First-principles data

vdW-DF gives Mn2FeAl3 (space group P4/mmm) (remark: doubtful: it includes the strain energy of another functional's geometry) a formation energy of -0.24 eV per atom.

DFT-r2SCAN gives BaYCuSe3 (space group P21/m) a formation energy of -1.83 eV per atom.

MACE-MPA-0 (machine-learned potential) predicts that Nb5W3 intermetallic (space group Cmmm, orthorhombic) has a formation energy of -0.04 eV per atom.

MACE-MPA-0 (machine-learned potential) gives Ta2Nb5Co6 intermetallic (space group R-3m, rhombohedral) a formation energy of -0.21 eV per atom.